crystal; symmetry; case; functional; result
orthorhombic nickel monosilicide; #62; biaxially strained by -0.5% in the (001) plane; r²SCAN; "maximum first-shell Ni–neighbour separation r_max 2.689 angstrom; lattice strain Δd/d_0 of the (001) planes 0.432 %"
Ag5NiSn2; Pmm2; +2% uniaxial strain along [100]; LDA; "maximum first-shell Ni–neighbour separation r_max 2.918 angstrom; mean transverse strain ε_trans -0.742 %"
AlF7Na2Ni weberite; -; -; GGA-PBEsol; maximum first-shell Ni–neighbour separation r_max 1.980 angstrom
orthorhombic F4MnNi; #65; biaxially strained by +2.25% in the (100) plane; GGA-PBEsol; "maximum first-shell Ni–neighbour separation r_max 2.049 angstrom; lattice strain Δd/d_0 of the (100) planes -1.270 %"
monoclinic Ge3Ni5Pt3Si5; #6; biaxially strained by +0.5% in the (001) plane; GGA-PBEsol; "maximum first-shell Ni–neighbour separation r_max 2.978 angstrom; lattice strain Δd/d_0 of the (001) planes -0.562 %"
orthorhombic GeNi2Si; #31; -2.4% axial strain in the [100] direction; GGA-PBE; "maximum first-shell Ni–neighbour separation r_max 2.936 angstrom; mean transverse strain ε_trans 1.102 %"
monoclinic Al2NiZn; #11; biaxially strained by -2% in the (010) plane; GGA-PBE; "maximum first-shell Ni–neighbour separation r_max 3.003 angstrom; lattice strain Δd/d_0 of the (010) planes 2.708 %"
Ti2PtNiSi4; Pm; +0.5% biaxial strain in the (001) plane; LDA; "maximum first-shell Ni–neighbour separation r_max 2.369 angstrom; lattice strain Δd/d_0 of the (001) planes -0.498 %"